Calculated properties

Fe5Ga in C2/m was studied in HSE06, where its energy of formation equals -0.1 eV/atom. Within LDA, a 2D slab of GeBiTe3 in P-31m, #162 (number of layers: 1) (remark: doubtful: it includes the strain energy of another functional's geometry) is found to have an energy of formation of 0.0 eV/atom. GaAl2B2N5 in Imm2 was studied in r2SCAN, where its energy of formation equals -1.1 eV/atom. Within r2SCAN, YPd4Sb2 in P4_2/mnm, #136 is found to have an energy of formation of -0.7 eV/atom. Within PET-OMat-S (machine-learned potential), Al5Ga3P4As4 in P1, #1 is found to have an energy of formation of -0.2 eV/atom. CsO3Br in R3m, #160 was studied in HSE06, where its energy of formation equals -0.6 eV/atom. In the lab, it shows a formation enthalpy of -0.7763 eV/atom (single crystal, 298 K). Within PBEsol, Ti6CoNi5 in C2/m, #12 is found to have an energy of formation of -0.4 eV/atom. Within rVV10, a sheet of Ga2Te5 in Cmc21 (1 layer) is found to have an energy of formation of -0.1 eV/atom. Within HSE06, LaC8 in P6/mmm, #191 (remark: doubtful: it includes the strain energy of another functional's geometry) is found to have an energy of formation of -0.1 eV/atom. RuIr2Co9 in P-6m2, #187 was studied in LDA (remark: doubtful: it includes the strain energy of another functional's geometry), where its energy of formation equals 0.1 eV/atom. Sr2TeSeV4O16 in C2/m, #12 was studied in optB88-vdW, where its energy of formation equals -2.4 eV/atom. VSnSSe3 in Pm, #6 was studied in rVV10, where its energy of formation equals -0.5 eV/atom.